Simulation summary

Au<sub>2</sub>SnBi (space group R-3m) by r²SCAN => width of the hyperbolic region 0.00 eV, mean interband ε″ (800–2500 nm) 44
Dy2Zn17 (space group R-3m) by r²SCAN => width of the hyperbolic region 0.00 eV, mean interband ε″ (800–2500 nm) 48